Calculated properties

Formula & Space group & Case & Functional & Remark & Result \\
\hline
D019 MoCo$_{3}$ & - & - & DFT (PBEsol) & - & electronic DOS in a window of about ±0.2 eV centered on the Fermi energy 0.821 states/eV per atom; spin polarisation in the vicinity of the Fermi level -0.94 %; largest single-site spin moment (m$_{max}$) 0.310 μ_B \\
In3Al3B2N8 & Cmm2 & neutral Al vacancy (site 2 of 2), 32-atom cell, from the pure elements & OFR2 & doubtful: it includes the strain energy of another functional's geometry & E$_{form}$ 7.27 eV \\
CsInBr$_{3}$ & R$\bar{3}$, rhombohedral & - & DFT-LDA & doubtful: it includes the strain energy of another functional's geometry & ΔE$_{f}$ -1.62 eV atom⁻¹ \\
Cs$_{2}$AgF$_{5}$ & P4/mmm, tetragonal & neutral missing Ag atom ($\mathrm{v_{Ag}}$), periodic cell with 32 atoms & HISS & doubtful: the moment doesn't fit the electron count, so bands are partly filled on this k-mesh & calculated maximum gap around the Fermi energy 0.858 eV; calculated gap between the highest occupied and lowest unoccupied levels 0.000 eV; total spin magnetic moment of the cell 2 μ_B; largest single-site spin moment (m$_{max}$) 0.428 μ_B \\
Sc$_{4}$Zr & C2/m, monoclinic & Ti replacing Sc ($\mathrm{Ti_{Sc}}$), 1 out of 24 & HSE06 hybrid DFT & doubtful: it includes the strain energy of another functional's geometry & energy of substitution 0.30 eV \\
orthorhombic perovskite KNbO$_{3}$ & - & - & r2SCAN+SOC & - & calculated maximum gap around the Fermi energy 2.491 eV; calculated gap between the highest occupied and lowest unoccupied levels 2.491 eV \\
Zr$_{2}$Nb$_{2}$C$_{3}$ & R$\bar{3}$m, rhombohedral & neutral Nb antisite on the Zr site ($\mathrm{Nb_{Zr}}$), periodic cell with 28 atoms & DFT (PBEsol) & - & electronic DOS in a window of about ±0.4 eV centered on the Fermi energy 0.517 states/eV per atom \\
Ba2CaBiO6 & R-3 & neutral Ba vacancy, 30-atom cell & r2SCAN meta-GGA & - & average nearest-neighbor outward relaxation at the defect site 0.183 angstrom; displacement d$_{max}$ of the most displaced host atom 0.200 angstrom \\